Within HISS, NaCd2InS4 [#121] is found to have a conduction-band effective mass of 0.23 m_0.
A Mo-for-vanadium substitution (Mo_V) in VNbCSn [#164] (1 out of 8) was studied in hybrid DFT (HSE06), where its energy of substitution equals 0.90 eV.
Within DFT-PBEsol, the (10-10) Zr3IrNi2Zn3 surface [#189] (film 18.3 angstroms in thickness) is found to have a surface energy of 2.19 J/m².
Within hybrid DFT (HSE06), the (100) RuIr5 surface [#65] (film 7.6 angstroms in thickness) is found to have a calculated energy band gap of 0.00 eV.
A neutral Bi antisite on the Te site (BiTe) (site 1 of 2) in Sc8Bi3AsTe4 [#166] (periodic cell with 32 atoms) was studied in BEEF-vdW, where its mean density of states in a window of roughly ±0.4 eV centred on EF equals 0.557 states/eV per atom.
Within DFT-PBEsol, a neutral P antisite on the In site (PIn) (site 5 of 7) in In7N2PAs4 [#44] (28-atom supercell, referenced to the pure elements) is found to have a formation energy of 0.32 eV.
A Ni-for-Al substitution (NiAl) in Rh2O3(II)-type Al2O3 (1 out of 16) was studied in DFT-PBEsol, where its total spin magnetic moment of the cell equals 1 μ_B and its largest atomic spin magnetic moment equals 0.720 μ_B.
Pb3Sn3S2Se4 [#164] was studied in hybrid DFT (HSE06), where its calculated maximum gap around the Fermi energy equals 0.207 eV and its calculated E_LUMO − E_HOMO equals 0.207 eV.
the (001) PtPd6Au2 surface [#12] (film 15.8 angstroms in thickness) was studied in DFT-PBEsol, where its mean density of states in a window of roughly ±0.2 eV centred on EF equals 1.673 states/eV per atom.
the (010) TlAuI6 surface [#12] (film 11.2 angstroms in thickness) was studied in optB88-vdW, where its calculated energy band gap equals 0.95 eV.
Within SOGGA, the (110) Sc2TiZn3 surface [#123] (film 13.7 angstroms in thickness) is found to have an electron work function of 3.91 eV.
the (010) BeCd2SeTe2 surface [#44] (film 4.3 angstroms in thickness) was studied in PET-OMat-S (machine-learned potential), where its surface energy equals 0.19 J/m².